Simulation summary

## MoNbTe4 (P-6m2), W substituting for Mo, 1 in 4
DFT-LDA results
remark: doubtful: it includes the strain energy of another functional's geometry
substitution energy: 0.57 eV

## ordered WS0.5Se0.5Te (#156), As atom occupying a Te lattice site (site 2 of 2), 1/8 substitution
PET-OMat-S (machine-learned potential) results
remark: doubtful: it includes the strain energy of another functional's geometry
substitution energy: 0.20 eV